Simulation summary

- InGa3As4 (space group P3m1): DFT-PBEsol formation energy -0.25 eV per atom
- Cu5 Ni1 Pt2 (space group I4/mmm, No. 139), -1% isotropic strain within the (100) plane: EAM (force field) lowest optical phonon at the zone centre (negative if imaginary) 65.67 cm⁻¹
- MgZr3N4 (space group I4/mmm): DFT-HSE06 density of states within about 0.2 eV of the Fermi level 0.192 states/eV per atom
- AgAu (space group P4/nmm), on the lattice of AgIn: LAK (remark: doubtful) mean Fermi velocity 10.73 10⁵ m/s